YGeNO2 in Imma by BLYP => effective mass of electrons 0.94 mₑ
CsAgO2 in C2/c by DFT (LDA) (remark: doubtful) => effective mass of electrons 2.17 mₑ
Cu2CrAlO4 in C2/m by DFT-r2SCAN => effective mass of electrons 0.89 mₑ
CoTaO3 in R-3 by BLYP (remark: doubtful) => effective mass of electrons 1.91 mₑ
Zn2Ga3AlO8 in R-3m by DFT-PBEsol => effective mass of electrons 0.26 mₑ
LaMoN3 in Cmcm by mBEEF => effective mass of electrons 1.09 mₑ
Zn2SnSe4 in P-42m by PBEsol+U => effective mass of electrons 0.09 mₑ
SrZrSeO6 in P312 by OFR2 => effective mass of electrons 0.57 mₑ
MgBi2Te4 in R-3m by rVV10 => effective mass of electrons 0.11 mₑ
InAl2GaSb4 in I-4 by DFT-PBEsol => effective mass of electrons 0.04 mₑ
Sn2PbSiO8 in Cmmm by DFT (LDA) => effective mass of electrons 0.19 mₑ
BeCd2Se3 in P3m1 by DFT (LDA) => effective mass of electrons 0.09 mₑ
Sr3CaS3O in Amm2 by DFT-PBEsol => effective mass of electrons 0.52 mₑ
Cs3SbS3 in R3m by DFT-r2SCAN => effective mass of electrons 0.79 mₑ
MgZn4SSe4 in I-4m2 by r2SCAN+rVV10 => effective mass of electrons 0.15 mₑ
Al4N3P in Cm by DFT-r2SCAN => effective mass of electrons 0.28 mₑ
InGaSe2I2 in Cm by TASK (remark: doubtful) => effective mass of electrons 0.45 mₑ
AlGa2SbO7 in Cm by DFT-PBEsol => effective mass of electrons 0.33 mₑ
K2NaNbO8 in I-42m by DFT-PBEsol => effective mass of electrons 2.98 mₑ
CaMgSe2 in P4/mmm by WC (remark: doubtful) => effective mass of electrons 0.28 mₑ
BaCdF4 in Cmc21 by r2SCAN+D3(BJ)-ATM => effective mass of electrons 0.59 mₑ
Al7N3Sb4 in R3 by v2-sregTM => effective mass of electrons 0.46 mₑ
LiScSn2O6 in R3 by MGGAC => effective mass of electrons 0.42 mₑ
KAuTe2 in P4/mbm by DFT-PBEsol => effective mass of electrons 0.58 mₑ
PbCd4TeSe4 in Cm by DFT-r2SCAN => effective mass of electrons 0.44 mₑ
Ca2SiGeO6 in Fm-3m by r2SCAN+D3(BJ) => effective mass of electrons 0.32 mₑ
Sr2SCl2 in R-3m by vdW-DF-cx => effective mass of electrons 0.70 mₑ
Zn2OS in I-42d by r2SCAN+D3(BJ) => effective mass of electrons 0.19 mₑ
Na2BiIO6 in Fm-3m by DFT (LDA) => effective mass of electrons 0.23 mₑ
Bi2Sb2SSeTe4 in Cm by r2SCAN+D3(BJ) => effective mass of electrons 0.15 mₑ
K4CdAs2 in R-3m by WC => effective mass of electrons 0.23 mₑ
ScInAl2O6 in P-3m1 by mBEEF => effective mass of electrons 0.49 mₑ